DFT results

With r2SCAN+U, we obtain for Cr$_{3}$FeO$_{8}$Zn$_{2}$ (space group R-3m, no. 166) a largest sphere-integrated spin magnetisation of 3.99 μB.
With DFT-r2SCAN, we obtain for CHfNTa (space group R3m, no. 160) an ε$_{2}$^inter(0.5 eV) of 62, an ε$_{2}$^inter(0.75 eV) of 20, an ε$_{2}$^inter(1 eV) of 7.4, an ε$_{2}$^inter(1.25 eV) of 4.7, an ε$_{2}$^inter(1.5 eV) of 26 and an ε$_{2}$^inter(2 eV) of 9.6.
With r2SCAN+rVV10, we obtain for HfSe$_{4}$Ta (space group P2/m, no. 10) a maximum ρλ over the transport axes of 185 ×10⁻¹⁶ Ω m².
With DFT-r2SCAN, we obtain for TaNbNiPd (space group P4mm) a maximum ρλ over the transport axes of 17.6 ×10⁻¹⁶ Ω m².